DFT results

Crystal	Space group	Theory	Energy of formation [eV/atom]
Nb6Si2B	P-62m	DFT (r2SCAN)	-0.53
rhombohedral MoTi₂B₆	No. 166	DFT (r2SCAN)	-0.87
orthorhombic AgCs₂I₃	No. 62	HSEsol	-1.27
hexagonal SnZnLa	No. 194	DFT (PBE)	-0.62